Computed values

When the aqueous conversion of [Zr(O2)(OH)3(H2O)]⁻ (roughly trigonal prismatic, singlet, ligand bound by 2 O) to [Zr(HO2)(OH)4]⁻ (trigonal prismatic, singlet, ligand bound by 1 O and 1 OH, protonated at coordinated O) (balanced by liquid water; ligand, in any protonation state: peroxide) is calculated with PBE0-D3(BJ)/SMD//B3LYP-D4 with no outer waters (remark: not checked against measurements), the standard Gibbs energy change at 25 °C is 15.0 kJ/mol.
When the aqueous conversion of [Sr(NH3)(H2O)8]²⁺ (tricapped trigonal prismatic, singlet) to [Sr(NH3)(H2O)6]²⁺ (capped trigonal prismatic, singlet) (balanced by liquid water) is calculated with ωB97M-V/SMD//B3LYP-D4 with no outer waters (remark: not checked against measurements), the standard Gibbs energy change at 25 °C is -4.2 kJ/mol.
When the aqueous conversion of [InCl3(OH)(H2O)2]⁻ (distorted octahedral, singlet) to [InCl3(OH)]⁻ (tetrahedral, singlet) (balanced by liquid water) is calculated with PBE0-D3(BJ)/SMD//B3LYP-D4 with no outer waters (remark: not checked against measurements), the standard Gibbs energy change at 25 °C is -26.6 kJ/mol.
When the aqueous conversion of [In(C3H4N2)2(H2O)4]³⁺ (octahedral, singlet, ligand bound by 2 ring N, protonated at ring N ×2) to [In(C3H4N2)2(H2O)5]³⁺ (pentagonal bipyramidal, singlet, ligand bound by 2 ring N, protonated at ring N ×2) (balanced by liquid water; ligand, in any protonation state: pyrazole) is calculated with LC-ωPBE-D3(BJ)/SMD//B3LYP-D4 with no outer waters (remark: not checked against measurements), the standard Gibbs energy change at 25 °C is 21.7 kJ/mol.
When the aqueous conversion of [In(C3H11N2)(OH)(H2O)4]³⁺ (octahedral, singlet, ligand bound by 1 amine N, protonated at amine N) to [In(C3H11N2)(OH)(H2O)5]³⁺ (pentagonal bipyramidal, singlet, ligand bound by 1 amine N, protonated at amine N) (balanced by liquid water; ligand, in any protonation state: 1,3-diaminopropane) is calculated with ωB97M-V/SMD//B3LYP-D4 with no outer waters (remark: not checked against measurements), the standard Gibbs energy change at 25 °C is 26.5 kJ/mol.
When the aqueous conversion of [RuO2(OH)(H2O)2]⁺ (trigonal bipyramidal, singlet) to [RuO(OH)3(H2O)2]⁺ (octahedral, singlet) (balanced by liquid water) is calculated with r2SCAN-D4/SMD//B3LYP-D4 with no outer waters (remark: not checked against measurements; a closed shell was kept, though an open one is lower), the standard Gibbs energy change at 25 °C is 8.1 kJ/mol.
We ran ωB97M-V/SMD//B3LYP-D4 with no outer waters on the aqueous conversion of [FeCl(OH)(H2O)4] (octahedral, quintet) to [FeCl(OH)(H2O)2] (tetrahedral, quintet) (balanced by liquid water) (remark: not checked against measurements) and found that its standard Gibbs energy change at 25 °C is -9.0 kJ/mol.
We ran r2SCAN-D4/SMD//B3LYP-D4 with no outer waters on the aqueous conversion of [Cu(C3H2O4)(H2O)2]⁻ (T-shaped, singlet, ligand bound by 1 carboxyl O) to [Cu(C3H3O4)(OH)]⁻ (linear, singlet, ligand bound by 1 carboxyl O, protonated at carboxyl O) (balanced by liquid water; ligand, in any protonation state: malonate) (remark: not checked against measurements) and found that its standard Gibbs energy change at 25 °C is -8.8 kJ/mol.
When the aqueous conversion of [Mg(HO2)(H2O)5]⁺ (octahedral, singlet, ligand bound by 1 O, protonated at O) to [Mg(HO2)(H2O)4]⁺ (trigonal bipyramidal, singlet, ligand bound by 1 O, protonated at O) (balanced by liquid water; ligand, in any protonation state: peroxide) is calculated with r2SCAN-D4/SMD//B3LYP-D4 with no outer waters (remark: not checked against measurements), the standard Gibbs energy change at 25 °C is 9.9 kJ/mol.
When the aqueous conversion of [Y(C2H3O2)(H2O)6]²⁺ (dodecahedral, singlet, ligand bound by 2 carboxyl O) to [Y(C2H3O2)(H2O)7]²⁺ (square antiprismatic, singlet, ligand bound by 1 carboxyl O) (balanced by liquid water; ligand, in any protonation state: acetate) is calculated with r2SCAN-D4/SMD//B3LYP-D4 with no outer waters (remark: not checked against measurements), the standard Gibbs energy change at 25 °C is 1.8 kJ/mol.
When the aqueous conversion of [In(NH3)(H2O)5]³⁺ (octahedral, singlet) to [In(NH3)(H2O)6]³⁺ (pentagonal bipyramidal, singlet) (balanced by liquid water) is calculated with PBE0-D3(BJ)/SMD//B3LYP-D4 with no outer waters (remark: not checked against measurements), the standard Gibbs energy change at 25 °C is 23.4 kJ/mol.
When the aqueous conversion of [Mn(NH3)3(OH)(H2O)]⁺ (trigonal bipyramidal, sextet) to [Mn(NH3)3(OH)]⁺ (tetrahedral, sextet) (balanced by liquid water) is calculated with r2SCAN-D4/SMD//B3LYP-D4 with no outer waters (remark: not checked against measurements), the standard Gibbs energy change at 25 °C is -0.9 kJ/mol.
When the aqueous conversion of [Hf(NH3)(OH)2(H2O)5]²⁺ (dodecahedral, singlet) to [Hf(NH3)(OH)2(H2O)4]²⁺ (pentagonal bipyramidal, singlet) (balanced by liquid water) is calculated with r2SCAN-D4/SMD//B3LYP-D4 with no outer waters (remark: not checked against measurements), the standard Gibbs energy change at 25 °C is -13.9 kJ/mol.
We ran LC-ωPBE-D3(BJ)/SMD//B3LYP-D4 with no outer waters on the aqueous conversion of [VOF(OH)2] (tetrahedral, singlet) to [VO2F(H2O)2] (trigonal bipyramidal, singlet) (balanced by liquid water) (remark: not checked against measurements) and found that its standard Gibbs energy change at 25 °C is 27.1 kJ/mol.
We ran r2SCAN-D4/SMD//B3LYP-D4 with no outer waters on the aqueous conversion of [Zr(NO3)(OH)(H2O)5]²⁺ (dodecahedral, singlet, ligand bound by 2 O) to [Zr(NO3)(OH)(H2O)4]²⁺ (pentagonal bipyramidal, singlet, ligand bound by 2 O) (balanced by liquid water; ligand, in any protonation state: nitrate) (remark: not checked against measurements) and found that its standard Gibbs energy change at 25 °C is 4.8 kJ/mol.
When the aqueous conversion of [CoCl4(H2O)2]⁻ (octahedral, singlet) to [CoCl4]⁻ (tetrahedral, quintet) (balanced by liquid water) is calculated with r2SCAN-D4/SMD//B3LYP-D4 with no outer waters (remark: not checked against measurements; a closed shell was kept, though an open one is lower; a structure keeps a stray imaginary mode), the standard Gibbs energy change at 25 °C is -49.6 kJ/mol.